DFT results

| compound | system | method | remark | Q_Bader of W (ground state) [e] | W Bader charge (core-hole state, incl. hole charge) [e] |
|---|---|---|---|---|---|
| bare W(110) | surface W atom (bonded to 10 W, and to C and Mo of the adsorbate; level with the adsorbate-free surface's top heavy atom; one of 3 alike) beside reacted Mo(CO)6 (split into C5MoO5 (on W) and CO (on W)), coverage 0.88 per nm² | r²SCAN on r²SCAN+rVV10 geometries | other products may be lower | 0.20 | -0.41 |